Calculated properties

DFT-PBE gives rock-salt CaTe in Fm-3m an effective mass of electrons of 0.36 m_e.
DFT-PBEsol predicts that MoIrCo2 in P4/mmm has an enthalpy of formation of -0.12 eV/atom.
DFT-PBEsol predicts that T2-MgAl2C2 in P-3m1, No. 164 (-0.8% biaxial strain in the (11-20) plane) has an effective mass of electrons of 0.36 m_e.
r2SCAN+SOC predicts that Al3Ag in P4/mmm, No. 123 has an electronic DOS in a window of about ±0.2 eV centered on the Fermi energy of 0.325 states/eV per atom.